Simulation summary

Calculations on interstitial H in amorphous InGaZnO4 (cooled at 270 K/ps) (mean over O sites bonded to 3 In + 1 Ga) with DFT-r2SCAN (remark: a learned potential made the glass; not checked against measurements) yield a ΔE relative to the O-site average, q = +1 of 0.33 eV.